r2SCAN meta-GGA run on Sr12GdBi10Cu12ScS36 in Pm, (111) surface finished: specific surface energy = 0.54 J/m²
r2SCAN+rVV10 run on PbBr2 (lead dibromide) in Pca21, (001) surface plane finished: specific surface energy = 0.29 J/m²
r2SCAN+rVV10 run on cesium hafnium telluride Cs2HfTe3 in Cmcm, (100) surface plane finished: specific surface energy = 0.24 J/m²
r2SCAN+rVV10 run on KWO3 in P63/mmc, (11-22) surface finished: specific surface energy = 1.14 J/m²